Calculations on BiAg3O3 (space group No. 80) with HSE yield a theoretical band gap of 2.62 eV. Calculations on the (211) surface of FeB-type NiY (no spin) with r²SCAN yield a work function of 3.25 eV. With r²SCAN, we obtain for the (011) surface of Ta11Ca8SbO38 (space group No. 3) a surface energy of 1.06 J/m2. Calculations on CdAgCe (space group No. 194) with r²SCAN yield a density of 8.45 g/cm³, an energy above competing phases of -11 meV/atom and a states at Fermi level of 0.65 per eV per atom.